{"formula": "titanium nitride", "sg": "Fm-3m, No. 225", "case": "substrate-free layer, 1.8 nm thick, parallel to the (110) plane, 12 atomic layers", "xc": "RPBE on rescaled r2SCAN geometries", "remark": "functionals differ widely on its moments", "largest atomic magnetic moment [μB]": 0.00}
{"formula": "R3m-phase InGaZnO4 doped on the Zn site at Al/(Al + Zn) = 25 at.% (3.1×10²¹ Al atoms/cm³)", "case": "crystal with Ga and Zn in separate layers, periodic array of neutral dopants, at the undoped r2SCAN lattice, no spin-orbit coupling", "xc": "TASK on r2SCAN geometries", "remark": "not checked against measurements", "band velocity relative to the undoped band's (corrected for the array's band folding, at the Fermi surface)": 1, "spectral weight kept by the unfolded band (at the Fermi surface) [%]": 97, "share of the band on Al (at the Fermi surface) [%]": 0.8, "share of the band on the replaced atom before doping (at the Fermi surface) [%]": 1.9}
{"formula": "A-lanthana", "case": "zirconium-for-lanthanum substitution, in its lowest form at each charge", "xc": "HSE", "remark": "not checked against measurements", "lowest principal value of the elastic dipole (positive if it expands the crystal) (charge -1, Fermi level at the valence band top) [eV]": -3.9, "middle principal value of the elastic dipole (positive if it expands the crystal) (charge -1, Fermi level at the valence band top) [eV]": 0.9, "highest principal value of the elastic dipole (positive if it expands the crystal) (charge -1, Fermi level at the valence band top) [eV]": 2.2}
{"formula": "AlN (10-10) face with all top aluminum sites singly occupied by NH2 and all top nitrogen sites singly occupied by hydrogen", "case": "surface N atom (bonded to 4 Al; 2.7 Å below the surface's top heavy atom; one of 6 alike)", "xc": "r2SCAN+rVV10", "shortest bond length N-Al [Å]": 1.88, "longest bond length N-Al [Å]": 1.90}
{"formula": "the gas-phase dissociative ionization e⁻ + SiH2FBr → SiH2Br⁺ + F + 2 e⁻", "xc": "r2SCAN-D4//ωB97X-D3(BJ)", "remark": "not checked against measurements", "thermochemical threshold energy at 0 K [eV]": 14.29}
{"formula": "the reaction CuO(Me-amd)* → Cu(Me-amd)* + O* on Cu(111)", "case": "Me-amd: N,N'-dimethylacetamidinate", "xc": "optB88-vdW//rev-vdW-DF2", "remark": "the same calculation in rev-vdW-DF2 missed its lab check", "activation barrier from the adsorbed reactant [eV]": 0.76}
{"formula": "Pt2 adsorbed on clean wurtzite ZnO(10-10)", "case": "unreacted with the surface", "xc": "r2SCAN+rVV10", "remark": "this method missed its lab check", "energy of the heaped or upright form less the flat-lying form [eV]": 1.06}
{"formula": "the gas-phase dissociation SbOCl3 → SbCl3 + O", "xc": "PBE0-D3(BJ)//ωB97X-D3(BJ)", "remark": "not checked against measurements", "bond dissociation energy at 0 K [eV]": 2.16}
{"formula": "the gas-phase dissociative electron attachment e⁻ + WO2(NH2) → WO2⁻ + NH2", "xc": "B2GP-PLYP-D3(BJ)//ωB97X-D3(BJ)", "remark": "not checked against measurements; spin-contaminated", "thermochemical threshold energy at 0 K [eV]": 2.70}
{"formula": "H:Si(100)-2×1 with both atoms of every dimer singly terminated", "case": "reaction Si-H* + SiHCl3 → Si-Cl* + SiH2Cl2 (ligand's swap with surface hydrogen), 1.18 nm² cell", "xc": "r2SCAN+rVV10", "remark": "so low a frequency is only rough", "lower bound on the transition state's imaginary frequency [cm-1]": 176}
{"formula": "indium nitride", "case": "averaged over directions", "xc": "r2SCAN + Boltzmann transport (3- and 4-phonon scattering)", "remark": "only informally compared with measurements", "lattice thermal conductivity at 300 K (isotopically pure) [W/(m K)]": 119}
{"formula": "indium arsenide", "sg": "F-43m, No. 216", "case": "in tension along [111], other stresses relaxed", "xc": "r²SCAN", "remark": "not checked against measurements", "engineering tensile strain at the peak stress [%]": 16.4}
{"formula": "gas-phase reaction SiMe3(OiPr) → SiMe3(OH) + propene", "xc": "ωB97M(2)//PBE0-D3(BJ)", "remark": "not checked against measurements", "reaction enthalpy at 298 K [kJ/mol]": 63.9}
{"formula": "bare CoSi2(111), ending in a Si-Co-Si trilayer", "case": "surface Co atom (bonded to 7 Si, and to S of the adsorbate; 0.5 Å below the adsorbate-free surface's top heavy atom) beside intact adsorbed thiophene, coverage 0.91 per nm²", "xc": "PBEsol ΔSCF on r2SCAN+rVV10 geometries", "remark": "its lab check passed, but had no case like this", "core-level Co 2p3/2 binding-energy shift (relative to the substrate's own line) [eV]": -0.05}
{"formula": "ZrSe2 bilayer with antiparallel layers shifting laterally from AbC AcB to AbC BaC stacking order", "case": "under a vertical pressure of 4 GPa, sites lettered from the bottom, anions in capitals", "xc": "DFT-LDA", "remark": "the same calculation in r2SCAN+rVV10 missed its lab check", "width of a shear domain wall (Frenkel-Kontorova model) [nm]": 2.66}
{"formula": "clean (110) surface of NiAl", "case": "reaction Mo(CO)6 → Mo(CO)5* + CO*, 0.92 nm² cell, gas at 10 Pa", "xc": "transition-state theory on r2SCAN+rVV10", "remark": "this method missed its lab check on sticking probabilities", "Arrhenius activation energy of the reaction from the adsorbed state (250 °C) [eV]": 0.02, "log10 of the prefactor of the reaction from the adsorbed state in s⁻¹ (250 °C)": 12.8, "log10 of the rate constant of the reaction from the adsorbed state in s⁻¹ (250 °C)": 12.5, "log10 of the reverse rate constant in s⁻¹ (250 °C)": 2.5, "log10 of the forward rate per site in s⁻¹, ignoring the reverse reaction (250 °C)": 4.1}